Q: What does HSE06 give for the Si_Al defect in HfCu₂Al [No. 194] (1 in 8) (remark: doubtful: it includes the strain energy of another functional's geometry)?
A: The ΔE_sub is 0.03 eV.

Task: estimate the r2SCAN+rVV10+SOC result for the Ta_Ti defect in TiNbCo₄Al₂ [No. 115] (1 in 4).
Answer: ΔE_sub 0.64 eV